First-principles data

Nb₁₂Sn₃Ge (space group Pmmm) | r²SCAN | Nb 4d PDOS at EF (states/eV/Nb atom) 1.53 | Sn 5s PDOS at EF (states/eV/Sn atom) 0.036 | Sn 5p PDOS at EF (states/eV/Sn atom) 0.36 | Ge 4s PDOS at EF (states/eV/Ge atom) 0.040 | Ge 4p PDOS at EF (states/eV/Ge atom) 0.33
VCoRhCu (space group F4̄3m) | r²SCAN | V 3d PDOS at EF (states/eV/V atom) 0.57 | Co 3d PDOS at EF (states/eV/Co atom) 0.46 | Rh 4d PDOS at EF (states/eV/Rh atom) 0.29 | Cu 3d PDOS at EF (states/eV/Cu atom) 0.13
Pt₂CdSi (space group Pmmn) | r²SCAN | Pt 5d PDOS at EF (states/eV/Pt atom) 0.17 | Cd 4d PDOS at EF (states/eV/Cd atom) 0.007 | Si 3p PDOS at EF (states/eV/Si atom) 0.32
SrMg₂Ir₂B (space group P4/mmm) | r²SCAN | Sr 4d PDOS at EF (states/eV/Sr atom) 1.13 | Ir 5d PDOS at EF (states/eV/Ir atom) 0.22 | B 2p PDOS at EF (states/eV/B atom) 0.17
VRu₂Zn (space group Fm3̄m) | r²SCAN | V 3d PDOS at EF (states/eV/V atom) 0.46 | Ru 4d PDOS at EF (states/eV/Ru atom) 1.20 | Zn 3d PDOS at EF (states/eV/Zn atom) 0.047
Mg₇TiH₁₆ (space group Fm3̄m) | r²SCAN | Ti 3d PDOS at EF (states/eV/Ti atom) 0.23 | H 1s PDOS at EF (states/eV/H atom) 0.015
Ca2Au3As (space group Fmmm) | r²SCAN | Ca 3d PDOS at EF (states/eV/Ca atom) 0.31 | Au 5d PDOS at EF (states/eV/Au atom) 0.071 | As 4s PDOS at EF (states/eV/As atom) 0.020 | As 4p PDOS at EF (states/eV/As atom) 0.36
AgCrPuO₆ (space group P3̄1c) | r²SCAN+U | Ag 4d PDOS at EF (states/eV/Ag atom) 0.51 | Cr 3d PDOS at EF (states/eV/Cr atom) 0.53 | Pu 6d PDOS at EF (states/eV/Pu atom) 0.015 | Pu 5f PDOS at EF (states/eV/Pu atom) 0.40 | O 2p PDOS at EF (states/eV/O atom) 0.17
YMgIr₄ (space group F4̄3m) | r²SCAN | Y 4d PDOS at EF (states/eV/Y atom) 0.37 | Ir 5d PDOS at EF (states/eV/Ir atom) 1.14
Cr₂N (space group P2/c) | r²SCAN | Cr 3d PDOS at EF (states/eV/Cr atom) 0.13 | N 2p PDOS at EF (states/eV/N atom) 0.029
La3Zn8In3 (space group Immm) | r²SCAN | La 5d PDOS at EF (states/eV/La atom) 0.96 | La 4f PDOS at EF (states/eV/La atom) 0.091 | Zn 3d PDOS at EF (states/eV/Zn atom) 0.010 | In 5s PDOS at EF (states/eV/In atom) 0.046 | In 5p PDOS at EF (states/eV/In atom) 0.35
HfNbNiGe₂ (space group C2/m) | r²SCAN | Hf 5d PDOS at EF (states/eV/Hf atom) 0.64 | Nb 4d PDOS at EF (states/eV/Nb atom) 0.87 | Ni 3d PDOS at EF (states/eV/Ni atom) 0.44 | Ge 4s PDOS at EF (states/eV/Ge atom) 0.008 | Ge 4p PDOS at EF (states/eV/Ge atom) 0.11
Y₄MgCu₅ (space group P4/mmm) | r²SCAN | Y 4d PDOS at EF (states/eV/Y atom) 0.81 | Cu 3d PDOS at EF (states/eV/Cu atom) 0.097
SrCa8Mg4 (space group I4/mmm) | r²SCAN | Sr 4d PDOS at EF (states/eV/Sr atom) 0.82 | Ca 3d PDOS at EF (states/eV/Ca atom) 0.73
Hf₄InSn (space group Cmmm) | r²SCAN | Hf 5d PDOS at EF (states/eV/Hf atom) 0.88 | In 5s PDOS at EF (states/eV/In atom) 0.10 | In 5p PDOS at EF (states/eV/In atom) 0.34 | Sn 5s PDOS at EF (states/eV/Sn atom) 0.070 | Sn 5p PDOS at EF (states/eV/Sn atom) 0.16
CaSc₂MgAu₄ (space group R3̄m) | r²SCAN | Ca 3d PDOS at EF (states/eV/Ca atom) 0.41 | Sc 3d PDOS at EF (states/eV/Sc atom) 0.98 | Au 5d PDOS at EF (states/eV/Au atom) 0.070
ScNiRuAl (space group Pmmm) | r²SCAN | Sc 3d PDOS at EF (states/eV/Sc atom) 0.24 | Ni 3d PDOS at EF (states/eV/Ni atom) 0.14 | Ru 4d PDOS at EF (states/eV/Ru atom) 0.13 | Al 3p PDOS at EF (states/eV/Al atom) 0.14
MnTi₅S₁₀ (space group P3̄m1) | r²SCAN+rVV10 | Mn 3d PDOS at EF (states/eV/Mn atom) 0.28 | Ti 3d PDOS at EF (states/eV/Ti atom) 0.54 | S 3p PDOS at EF (states/eV/S atom) 0.044
YAg3 (space group Pm-3n) | r²SCAN | Y 4d PDOS at EF (states/eV/Y atom) 0.051 | Ag 4d PDOS at EF (states/eV/Ag atom) 0.006
Y2Pt3AuSi4 (space group P-4m2) | r²SCAN | Y 4d PDOS at EF (states/eV/Y atom) 0.56 | Pt 5d PDOS at EF (states/eV/Pt atom) 0.20 | Au 5d PDOS at EF (states/eV/Au atom) 0.13 | Si 3p PDOS at EF (states/eV/Si atom) 0.29
CaY₂Zn (space group P4/mmm) | r²SCAN | Ca 3d PDOS at EF (states/eV/Ca atom) 0.21 | Y 4d PDOS at EF (states/eV/Y atom) 0.78 | Zn 3d PDOS at EF (states/eV/Zn atom) 0.022
RhPtGaAl (space group P4mm) | r²SCAN | Rh 4d PDOS at EF (states/eV/Rh atom) 0.65 | Pt 5d PDOS at EF (states/eV/Pt atom) 0.22 | Ga 4s PDOS at EF (states/eV/Ga atom) 0.057 | Ga 4p PDOS at EF (states/eV/Ga atom) 0.23 | Al 3p PDOS at EF (states/eV/Al atom) 0.20
HfNi4Al3 (space group R-3m) | r²SCAN | Hf 5d PDOS at EF (states/eV/Hf atom) 0.84 | Ni 3d PDOS at EF (states/eV/Ni atom) 0.51 | Al 3p PDOS at EF (states/eV/Al atom) 0.27
MgAuZn₄ (space group F4̄3m) | r²SCAN | Au 5d PDOS at EF (states/eV/Au atom) 0.14 | Zn 3d PDOS at EF (states/eV/Zn atom) 0.010
Mg₂Pd₃Zn₄ (space group C2/m) | r²SCAN | Pd 4d PDOS at EF (states/eV/Pd atom) 0.14 | Zn 3d PDOS at EF (states/eV/Zn atom) 0.005
SrCu₄Zn₄ (space group I4/m) | r²SCAN | Sr 4d PDOS at EF (states/eV/Sr atom) 0.65 | Cu 3d PDOS at EF (states/eV/Cu atom) 0.087 | Zn 3d PDOS at EF (states/eV/Zn atom) 0.008
In3Ga2Sn3 (space group P-1) | r²SCAN | In 5s PDOS at EF (states/eV/In atom) 0.12 | In 5p PDOS at EF (states/eV/In atom) 0.27 | Ga 4s PDOS at EF (states/eV/Ga atom) 0.081 | Ga 4p PDOS at EF (states/eV/Ga atom) 0.24 | Sn 5s PDOS at EF (states/eV/Sn atom) 0.067 | Sn 5p PDOS at EF (states/eV/Sn atom) 0.41
Ba₂InGa₂As₄ (space group C2/m) | r²SCAN+rVV10 | Ba 5d PDOS at EF (states/eV/Ba atom) 0.25 | In 5s PDOS at EF (states/eV/In atom) 0.40 | In 5p PDOS at EF (states/eV/In atom) 0.087 | Ga 4s PDOS at EF (states/eV/Ga atom) 0.13 | Ga 4p PDOS at EF (states/eV/Ga atom) 0.099 | As 4s PDOS at EF (states/eV/As atom) 0.016
La₄SiBiTe₂ (space group P2/m) | r²SCAN+rVV10 | Te 5p PDOS at EF (states/eV/Te atom) 0.053
Sr6Ga5 (space group Immm) | r²SCAN | Sr 4d PDOS at EF (states/eV/Sr atom) 0.30 | Ga 4s PDOS at EF (states/eV/Ga atom) 0.020 | Ga 4p PDOS at EF (states/eV/Ga atom) 0.48
Sc3Fe2Zn (space group P4/mmm) | r²SCAN | Sc 3d PDOS at EF (states/eV/Sc atom) 0.60 | Fe 3d PDOS at EF (states/eV/Fe atom) 0.45 | Zn 3d PDOS at EF (states/eV/Zn atom) 0.014
Zr₄CoSn (space group P4/mcc) | r²SCAN | Zr 4d PDOS at EF (states/eV/Zr atom) 0.94 | Co 3d PDOS at EF (states/eV/Co atom) 0.66 | Sn 5s PDOS at EF (states/eV/Sn atom) 0.025 | Sn 5p PDOS at EF (states/eV/Sn atom) 0.18